Calculated properties

ordered YSc1.5Al0.5InN4 (Pmm2, no. 25) by PET-OMat-S (machine-learned potential) (remark: doubtful: the cell and its end members may not have kept one structure) -> energy of mixing from Y2Sc3In3N8 and Y2Sc3Al3N8 in the Pmm2 structure 5.013 meV/atom
ordered YSc1.5AlIn0.5N4 (Pmm2, no. 25) by PET-OMat-S (machine-learned potential) (remark: doubtful: the cell and its end members may not have kept one structure) -> energy of mixing from Y2Sc3In3N8 and Y2Sc3Al3N8 in the Pmm2 structure 12.50 meV/atom